DFT results

Q: What does GGA-PBEsol give for monoclinic Pt₂Fe₄Pd in Cm?
A: The formation enthalpy is -0.08 eV atom⁻¹.